Computed values

| Formula | Symmetry | System | Method | Remark | Ba 3d core-level binding energy shift relative to substitutional Ba on the Hf site in charge state -2 [eV] |
|---|---|---|---|---|---|
| monoclinic HfO2 | P21/c | Ba on Hf's site next to interstitial H, charge -3, on the O site with 3 Hf at 2.04 to 2.14 Å, atom: Ba with 7 O at 2.37 to 2.70 Å and 1 H at 2.57 Å, part of the defect | PBEsol ΔSCF on r²SCAN geometries | such values missed their lab check, which had only other elements | -0.02 |